First-principles data

PBEsol on HSE06 geometries predicts that La on Hf's site next to W on Hf's site in monoclinic HfO2 (space group P21/c) (charge 0, spin 1/2, about C1 symmetry, nucleus: O with 3 Hf at 2.09 to 2.39 Å, 1 W at 2.17 Å and 1 O at 2.32 Å, 2.17 Å from the atom with the most spin) has an isotropic ¹⁷O hyperfine coupling a of -0.07 MHz, an axial ¹⁷O hyperfine coupling b (A∥ = a + 2b) of -3.01 MHz and a net spin on the atom (in its Voronoi cell) of 0.028 electrons.
DD-PBE0 on HSE06 geometries gives a Ta–Mg defect pair (Ta_Hf–Mg_Hf) in ordered Hf0.5Zr0.5O2 (space group #7) (polar orthorhombic phase, Hf and Zr in alternate (001) planes, charge 0, spin 1/2, about C1 symmetry, nucleus: O with 1 Hf at 2.06 Å and 2 Zr at 2.06 to 2.17 Å, 2.82 Å from the atom with the most spin) an isotropic ¹⁷O hyperfine coupling a of -4.76 MHz, an axial ¹⁷O hyperfine coupling b (A∥ = a + 2b) of -3.96 MHz, a quadrupole coupling eQVzz/h of ¹⁷O of -1.18 MHz and a net spin on the atom (in its Voronoi cell) of 0.021 electrons.
DD-PBE0 on HSE06 geometries gives a substitutional Os impurity at the Ti site in rutile (titania) (charge 0, spin 1, about D2h symmetry, nucleus: O with 2 Ti at 1.90 to 1.97 Å and 1 Os at 2.01 Å, 2.01 Å from the atom with the most spin, mean of 4 alike) an isotropic ¹⁷O hyperfine coupling a of -1.31 MHz, an axial ¹⁷O hyperfine coupling b (A∥ = a + 2b) of -4.31 MHz, a quadrupole coupling eQVzz/h of ¹⁷O of -3.80 MHz and a net spin on the atom (in its Voronoi cell) of 0.057 electrons.
DD-PBE0 on HSE06 geometries predicts that a La–F defect pair (La_Al–F_O) in sapphire (aluminium oxide) (charge 0, spin 1/2, about C1 symmetry, nucleus: O with 4 Al at 1.86 to 1.98 Å, 1.9 Å from the atom with the most spin) (remark: this charge is never the stable one) has an isotropic ¹⁷O hyperfine coupling a of -59.5 MHz, an axial ¹⁷O hyperfine coupling b (A∥ = a + 2b) of -4.37 MHz, a quadrupole coupling eQVzz/h of ¹⁷O of 2.24 MHz and a net spin on the atom (in its Voronoi cell) of 0.037 electrons.
r²SCAN on HSE06 geometries gives a substitutional Pd impurity at the Zr site in baddeleyite (zirconium oxide) (charge +1, spin 1/2, about C1 symmetry, nucleus: O with 1 Pd at 1.97 Å and 3 Zr at 2.18 to 2.32 Å, 3.97 Å from the atom with the most spin) (remark: a lower, rearranged state exists; in a test radical the isotropic part was over 25% off the all-electron value) an isotropic ¹⁷O hyperfine coupling a of 2.85 MHz and an axial ¹⁷O hyperfine coupling b (A∥ = a + 2b) of 3.38 MHz.
r²SCAN on HSE06 geometries gives a N–Ag defect pair (N_O–Ag_Zn) in zinc(II) oxide (ZnO) (charge +1, spin 1/2, about Cs symmetry, nucleus: O with 4 Zn at 1.95 to 1.99 Å, 4.78 Å from the atom with the most spin, mean of 2 alike) (remark: this charge is never the stable one; the ground state is unsure; in a test radical the isotropic part was over 25% off the all-electron value) an isotropic ¹⁷O hyperfine coupling a of 4.25 MHz and an axial ¹⁷O hyperfine coupling b (A∥ = a + 2b) of 1.60 MHz.
PBEsol on HSE06 geometries predicts that Mg on Si's site next to S on O's site in alpha-quartz SiO2 (space group P3221) (charge -1, spin 1/2, about C1 symmetry, nucleus: O with 1 Si at 1.57 Å and 1 Mg at 1.89 Å, 2.67 Å from the atom with the most spin) has an isotropic ¹⁷O hyperfine coupling a of -43.6 MHz, an axial ¹⁷O hyperfine coupling b (A∥ = a + 2b) of -25.1 MHz, a quadrupole coupling eQVzz/h of ¹⁷O of -2.23 MHz and a net spin on the atom (in its Voronoi cell) of 0.164 electrons.
DD-PBE0 on HSE06 geometries predicts that a substitutional Ir impurity at the Sn site in rutile stannic oxide (space group #136) (charge +2, spin 1/2, about D2h symmetry, nucleus: O with 1 Ir at 1.87 Å and 2 Sn at 2.24 Å, 1.87 Å from the atom with the most spin, mean of 2 alike) has an isotropic ¹⁷O hyperfine coupling a of 8.22 MHz, an axial ¹⁷O hyperfine coupling b (A∥ = a + 2b) of 18.1 MHz, a quadrupole coupling eQVzz/h of ¹⁷O of -3.31 MHz and a net spin on the atom (in its Voronoi cell) of -0.031 electrons.
PBEsol on HSE06 geometries predicts that Hg on Mg's site in MgO (space group Fm-3m) (charge +1, spin 1/2, about D4h symmetry, nucleus: O with 5 Mg at 1.99 to 2.12 Å and 1 Hg at 2.29 Å, 2.29 Å from the atom with the most spin, mean of 2 alike) has an isotropic ¹⁷O hyperfine coupling a of 5.14 MHz, an axial ¹⁷O hyperfine coupling b (A∥ = a + 2b) of 0.95 MHz, a quadrupole coupling eQVzz/h of ¹⁷O of -1.17 MHz and a net spin on the atom (in its Voronoi cell) of -0.009 electrons.
r²SCAN on HSE06 geometries predicts that a substitutional Ni impurity at the Ti site in tetragonal strontium titanium oxide (space group #140) (charge -1, spin 1/2, about C1 symmetry, nucleus: O with 1 Ni at 1.92 Å, 1 Ti at 1.92 Å and 4 Sr at 2.66 to 2.79 Å, 1.92 Å from the atom with the most spin) (remark: some of the distortion may be the host's own; in a test radical the isotropic part was over 25% off the all-electron value) has an isotropic ¹⁷O hyperfine coupling a of -11.2 MHz and an axial ¹⁷O hyperfine coupling b (A∥ = a + 2b) of 1.72 MHz.
PBEsol on HSE06 geometries predicts that a Ga–Al defect pair (Ga_Ge–Al_Ge) in rutile germanium oxide (space group #136) (charge -1, spin 1/2, about Cs symmetry, nucleus: O with 2 Ge at 1.86 to 1.88 Å and 1 Al at 1.88 Å, 2.6 Å from the atom with the most spin, mean of 2 alike) has an isotropic ¹⁷O hyperfine coupling a of -2.68 MHz, an axial ¹⁷O hyperfine coupling b (A∥ = a + 2b) of -7.78 MHz, a quadrupole coupling eQVzz/h of ¹⁷O of 5.74 MHz and a net spin on the atom (in its Voronoi cell) of 0.047 electrons.
r²SCAN on HSE06 geometries gives Be on Ga's site next to Fe on Ga's site in β-Ga2O3 (space group C2/m) (charge -1, spin 5/2, on the Ga site with 4 O at a mean 1.84 Å and the Ga site with 6 O at a mean 2.00 Å, about C1 symmetry, nucleus: O with 3 Ga at 1.86 to 2.08 Å and 1 Fe at 2.07 Å, 2.07 Å from the atom with the most spin) (remark: in a test radical the isotropic part was over 25% off the all-electron value) an isotropic ¹⁷O hyperfine coupling a of -11.3 MHz and an axial ¹⁷O hyperfine coupling b (A∥ = a + 2b) of -2.94 MHz.